Simulation summary

When Na₄Ti₅O₁₂ [C2/m, no. 12] is calculated with DFT (r2SCAN), the Bader volume averaged over Na sites is 8.3 Å³, the Bader volume averaged over Ti sites is 7.0 Å³ and the Bader volume averaged over O sites is 14.5 Å³. We ran DFT (r2SCAN) on Li2Ag3OsO6 [C2/m] and found that its CBM effective mass is 0.92 mₑ.